Simulation summary

At the DFT (LDA) level, In2Al2As3N [Amm2] shows a ΔHf of -0.32 eV/atom. At the hybrid DFT (HSE06) level, Sc2YLi3S3Te3 [P31m] (-1.6% (10-10) biaxial strain) (remark: without LO-TO splitting) shows a maximum zone-center phonon frequency (no LO-TO splitting) of 410 cm⁻¹. According to revPBE0, InCuSe2 [P-4m2] (remark: doubtful: it includes the strain energy of another functional's geometry) has a relative energy E_rel (reference: I-42d structure) of -1.20 meV/atom. According to DFT-PBEsol, BiCuRb2 [Cmcm] (remark: without LO-TO splitting) has a maximum zone-center phonon frequency (no LO-TO splitting) of 219 cm⁻¹. At the hybrid DFT (HSE06) level, CoW [Pmma] (-0.75% (001) biaxial strain) shows a mean atomic volume of 12.5 Å3/atom. According to PET-OMat-S (machine-learned potential), ZnFeY2C [P4/mmm] (uniaxial [110] strain of +2.4%) (remark: without LO-TO splitting) has a maximum zone-center phonon frequency (no LO-TO splitting) of 724 cm⁻¹. At the DFT-PBEsol level, CaPt5Bi6 [R32] shows a mean atomic volume of 23.8 Å3/atom. At the optB88-vdW level, PtMn [P4/mmm] shows a net magnetic moment μ of 0.00 μB per atom. According to r²SCAN+D3(BJ), WMoS4 [P-6m2] (-1% uniaxial strain along [11-20]) has a mean atomic volume of 17.8 Å3/atom. According to hybrid DFT (HSE06), KBrCl2 [R-3m] has a theoretical smallest valence-to-conduction band gap at the same k-point of 3.942 eV, a harmonic mean of the directional hole effective masses of 2.050 m_0, an elastic tensor component C11 of 11.70 GPa, an elastic tensor component C12 of 12.69 GPa, an elastic tensor component C13 of 7.17 GPa and an elastic tensor component C33 of 24.69 GPa. At the hybrid DFT (HSE06) level, HgCd4Se5 [R3m] shows a theoretical band gap of 0.97 eV. At the DFT-PBEsol level, Al6WO12 [R-3] shows a lowest q = 0 optical phonon frequency ν_opt (minus sign if imaginary) of 186.0 cm⁻¹, a mean high-frequency relative permittivity of 4.299, an orientationally averaged refractive index in the long-wavelength limit of 2.074 and a refractive index difference ne − no of -0.039. At the hybrid DFT (HSE06) level, Zn2HgCdSe4 [P3m1] (under an applied pressure of 6 GPa) shows a theoretical band gap of 1.26 eV. In the lab, unstrained Sb2O3 (orthorhombic, Pccn) shows a density of 5.7 g/cm³ (approximate). According to rVV10, Sb2O3 [P21/c] (-3.6% biaxial strain in the (010) plane) has an a of 5.472 Å, a unit cell dimension b of 9.071 Å, a unit-cell parameter c of 7.313 Å, a volumetric mass density of 5.856 g/cm^3, a mean nearest-neighbour distance of 2.047 Å and a distance from oxygen to the closest atom in its first coordination shell of 2.034 Å. At the DFT (r2SCAN) level, SrCl4 [P-1] shows an a of 5.353 Å, a unit cell dimension b of 7.882 Å, a unit-cell parameter c of 7.902 Å, a volumetric mass density of 2.578 g/cm^3 and a mean nearest-neighbour distance of 2.532 Å. According to r²SCAN+rVV10, 2H-MoTe2 [P6_3/mmc] has a lowest q = 0 optical phonon frequency ν_opt (minus sign if imaginary) of 23.77 cm⁻¹. According to hybrid DFT (HSE06), Sn3Si5 [P-43m] has a theoretical band gap of 0.98 eV. According to PET-MAD-S 1.6 (machine-learned potential), tetragonal WBaO4 (-3% (001) biaxial strain) has a mean atomic volume of 16.4 Å3/atom. According to DFT (LDA), Al3Ga5Sb2As6 [Amm2] (remark: doubtful: it includes the strain energy of another functional's geometry) has a mixing energy relative to Ga5Al3Sb8 and Ga5Al3As8 in the Amm2 structure of 12.69 meV/atom. At the DFT (r2SCAN) level, RuMo5 [P4/mmm] shows a ΔHf of 0.11 eV/atom. At the MS1 level, Ru2LuB2 [I4/mmm] shows a density of electronic states g(E) within roughly 0.2 eV on either side of the Fermi level of 0.389 states/eV per atom. In experiments on TaN (ε, hexagonal, P-62m) at ambient pressure, the band gap is 0 eV (a metal, no gap). At the hybrid DFT (HSE06) level, epsilon-TaN [P-62m] (under an applied pressure of 6 GPa) shows a theoretical band gap of 0.00 eV. At the DFT (LDA) level, GaSrP [P4/nmm] (with the lattice vectors of SrSnP) shows a density of electronic states g(E) within roughly 0.2 eV on either side of the Fermi level of 0.218 states/eV per atom. According to TASK, HfMgN2 [R-3m] (under an applied pressure of 2.5 GPa) has a theoretical band gap of 2.08 eV. At the DFT-PBEsol level, AlHf2C [R-3m] shows a density of electronic states g(E) within roughly 0.2 eV on either side of the Fermi level of 0.277 states/eV per atom, a Fermi velocity averaged over the Fermi surface of 5.701 10⁵ m/s, a G_VRH of 98.22 GPa, a modulus of elasticity (Hill average) of 238.6 GPa, an elastic tensor component C11 of 302.4 GPa and an elastic tensor component C12 of 54.90 GPa. According to revPBE0, Ba4TeO3 [Pm-3m] (remark: doubtful: it includes the strain energy of another functional's geometry) has a mixing energy relative to BaO and BaTe in the Fm-3m structure of 534.0 meV/atom. According to DFT-PBEsol, BaFe2O6 [P-31m] (remark: not the ground state) has a net magnetic moment μ of 0.66 μB per atom. According to DFT-PBEsol, ZrNbMoN3 [P6322] (remark: without LO-TO splitting) has a maximum zone-center phonon frequency (no LO-TO splitting) of 581 cm⁻¹. According to DFT (r2SCAN), Sn2Li2KCsS4 [Cm] has a theoretical band gap of 1.63 eV. According to LDA+SOC, Cu2Mg2Sr3As4 [P-3m1] (remark: without LO-TO splitting) has a maximum zone-center phonon frequency (no LO-TO splitting) of 297 cm⁻¹. At the DFT (LDA) level, CuRh2Ge [Fm-3m] shows a ΔHf of -0.39 eV/atom. According to DFT (r2SCAN), Al2In2N3P [Pmm2] has a theoretical band gap of 0.00 eV.